Calculated properties

[SOGGA] NiPt2Pd3Fe2 (Amm2, No. 38), -3% uniaxial strain along [010]: V/N = 13.2 Å3/atom
[HSE06] HgTl2PbBr4 (C2/m), -1% biaxial strain in the (100) plane: calculated band gap = 2.36 eV
[SOGGA] FeBa2O5 (I4mm, No. 107), spins up-up-down: spin polarisation near the Fermi level = 20.59 %, highest spin magnetic moment among all atomic sites = 1.558 μ_B, relative energy ΔE (FM start = 0) = -0.013 meV per Fe atom
[r²SCAN-L] Ti5Te4 (I4/m, No. 87): calculated band gap = 0.00 eV
[PBEsol] CrCsP2S7 (C2, No. 5): incompressibility = 15 GPa
[HSE06] ordered Ga0.8Al0.2P (I-4m2, No. 119), at 4.5 GPa: calculated band gap = 2.19 eV
[PBEsol] Ag6Au2Ti (C2/m, No. 12): E_f = -0.08 eV per atom
[PBEsol] TaWS5 (C2/c): V/N = 21.0 Å3/atom
[WC] MgP4O8 (P-1, No. 2) (remark: doubtful): reciprocal of the direction-averaged inverse hole effective mass = 1.929 m_0
[PBEsol] AgSbTe2 (Cmmm): incompressibility = 62 GPa [measured: AgSbTe2 (Fm-3m): bulk modulus 45 GPa]
[PBEsol] SnIn5Sb2AsTe (P1, No. 1), +1% biaxial strain in the (001) plane: V/N = 34.1 Å3/atom
[LDA] MnK3Cl5 (I4/mcm, No. 140), spins alternating (101) planes (remark: doubtful: it includes the strain energy of another functional's geometry): E − EFM (FM-initialized reference) = -3.57 meV per Mn atom
[mBEEF] W3VSe6Te2 (P-6m2, No. 187) (remark: doubtful: the average over energy may be far from the value at the Fermi level itself, and can even change the other way): electronic DOS in a window of about ±0.4 eV centered on the Fermi energy = 0.118 states/eV per atom
[MN15] rhombohedral tungsten disulphide, +4.5% shear strain between [1-100] and [11-20]: calculated band gap = 3.11 eV [measured: unstrained WS2 (3R, R3m): optical gap 2.07 eV]
[optPBE-vdW] La2W2C3 (C2/m): E_f = -0.28 eV per atom
[rev-vdW-DF2] SnHfSe2Te2 (Pm, No. 6), -1% biaxial strain in the (001) plane: V/N = 29.0 Å3/atom
[SevenNet-l3i5 (machine-learned potential)] RuHfGe (Pnma, No. 62), -1% biaxial strain in the (100) plane: strain energy = 1.776 meV atom⁻¹, mean in-plane normal stress in the tension-positive convention = -1.667 GPa
[HSE06] In4GeSb2Se (I-42m, No. 121): E_f = -0.24 eV per atom
[HSE06] CdSr2Sb2 (Cmc21, No. 36): V/N = 34.1 Å3/atom
[r²SCAN] Fe4IrCoSi2 (P-4m2): net spin moment = 1.30 μ_B/atom
[PBEsol] Y8Te3 (C2/m), +1% biaxial strain in the (100) plane: electronic DOS in a window of about ±0.4 eV centered on the Fermi energy = 1.087 states/eV per atom, strain energy = 1.761 meV atom⁻¹, mean in-plane normal stress in the tension-positive convention = 0.977 GPa
[HSE06] La2PdCuSb2O2 (P-4m2): electronic DOS in a window of about ±0.2 eV centered on the Fermi energy = 0.312 states/eV per atom
[r²SCAN+D3(BJ)] VSCl (C2/m, No. 12), -1.6% uniaxial strain along [010]: largest S–ligand distance in the first coordination shell = 2.273 Å, mean lateral strain ε_lat = 0.315 %
[rev-vdW-DF2] bismuth monosulfide (P-3m1, No. 164), +1.2% shear strain between [1-100] and [0001]: strain energy = 0.288 meV atom⁻¹, tangential stress = 0.275 GPa